{"formula": "ordered Hg0.5Zn0.5S", "sg": "P63mc", "xc": "r2SCAN", "electron effective mass [m_0]": 0.10}
{"formula": "Ti2RhAl", "sg": "P4/mmm", "xc": "PBEsol", "average volume per atom [Å³/atom]": 14.8}